Computed values

trigonal Ga₅AlN₂P₄ in P3m1, +1.6% biaxial strain in the (11-20) plane / PET-OMat-S+D3(BJ) (machine-learned potential) / lowest q = 0 optical phonon frequency ν_opt (minus sign if imaginary) 48.89 cm⁻¹
orthorhombic strontium peroxide in Cmcm / r²SCAN / lowest q = 0 optical phonon frequency ν_opt (minus sign if imaginary) 94.07 cm⁻¹ / average high-frequency dielectric constant 2.664 / directionally averaged long-wavelength refractive index 1.632
cubic K₂NaAs in F-43m / PET-OMat-S (machine-learned potential) / lowest q = 0 optical phonon frequency ν_opt (minus sign if imaginary) 73.53 cm⁻¹
TaCuGe in P63/mmc / PET-OMat-S (machine-learned potential) / lowest q = 0 optical phonon frequency ν_opt (minus sign if imaginary) -31.92 cm⁻¹
orthorhombic Rh₂Sn₃Pb in Fmm2, at 3 GPa / PET-MAD-S 1.6 (machine-learned potential) / lowest q = 0 optical phonon frequency ν_opt (minus sign if imaginary) 80.47 cm⁻¹
FeB2 in P6/mmm / PET-OMat-S (machine-learned potential) / lowest q = 0 optical phonon frequency ν_opt (minus sign if imaginary) 180.8 cm⁻¹
tetragonal CaPdAl₆ in P4/mmm / MACE-MPA-0 (machine-learned potential) / lowest q = 0 optical phonon frequency ν_opt (minus sign if imaginary) 94.30 cm⁻¹
orthorhombic Cu₂ZnSnS₂Te₂ in Fmm2, at 2 GPa / GGA-PBEsol / lowest q = 0 optical phonon frequency ν_opt (minus sign if imaginary) 47.94 cm⁻¹
Ca3Pb6BiSb2 in C2/m, on the lattice of Ca3In6BiSb2 / GGA-PBEsol / lowest q = 0 optical phonon frequency ν_opt (minus sign if imaginary) 30.48 cm⁻¹
rhombohedral Al₇As₂Sb₅ in R3m, -2% uniaxial strain along [11-20] / r²SCAN / lowest q = 0 optical phonon frequency ν_opt (minus sign if imaginary) 32.59 cm⁻¹
orthorhombic MoPt₅ in Cmmm / SevenNet-0 (machine-learned potential) / lowest q = 0 optical phonon frequency ν_opt (minus sign if imaginary) 58.07 cm⁻¹
orthorhombic chromium monocarbide in Cmcm, on the lattice of CrB / r²SCAN / lowest q = 0 optical phonon frequency ν_opt (minus sign if imaginary) -193.3 cm⁻¹